DFT results

crystal  space group  case  method  result
BiSb3Te6  -  Cl-for-Te substitution (ClTe) (site 2 of 6) in a sheet, 1-in-12 replacement  GGA-PBE  theoretical largest energy gap near the Fermi level 0.542 eV; theoretical gap between the highest occupied and lowest unoccupied levels 0.000 eV
K3ZnH5  I4/mcm  Cs-for-K substitution (CsK) (10-fold site), 1-in-12 replacement  GGA-PBEsol  theoretical largest energy gap near the Fermi level 3.255 eV; theoretical gap between the highest occupied and lowest unoccupied levels 3.255 eV
Cs4TiGeCl12  R-3m  neutral missing Cl atom (VCl) (next to 1 Ti), cell size N_atoms = 36  HSE  theoretical largest energy gap near the Fermi level 2.010 eV; theoretical gap between the highest occupied and lowest unoccupied levels 0.144 eV; total spin magnetic moment of the cell 1 μ_B; largest local spin magnetic moment μ_spin 0.897 μ_B
Zr3S2Se4  R3  -  PBE+D3(BJ)  theoretical largest energy gap near the Fermi level 0.280 eV; theoretical gap between the highest occupied and lowest unoccupied levels 0.280 eV
AgTlTe  Pnma  neutral missing Te atom (VTe), cell size N_atoms = 24  r²SCAN  theoretical largest energy gap near the Fermi level 0.559 eV; theoretical gap between the highest occupied and lowest unoccupied levels 0.559 eV
WMoSSe3  P3m1  neutral missing Se atom (VSe) (site 1 of 3), cell size N_atoms = 24  LAK  theoretical largest energy gap near the Fermi level 0.369 eV; theoretical gap between the highest occupied and lowest unoccupied levels 0.369 eV
Ba2HfZrO6  P4/mmm  P-for-O substitution (PO) (next to 2 Zr), 1-in-18 replacement  RPBE  theoretical largest energy gap near the Fermi level 1.723 eV; theoretical gap between the highest occupied and lowest unoccupied levels 0.207 eV
ordered Sc0.6In0.4N  C2/m  neutral missing N atom (VN) (next to 4 In and 2 Sc), cell size N_atoms = 30  GGA-PBEsol  theoretical largest energy gap near the Fermi level 0.548 eV; theoretical gap between the highest occupied and lowest unoccupied levels 0.000 eV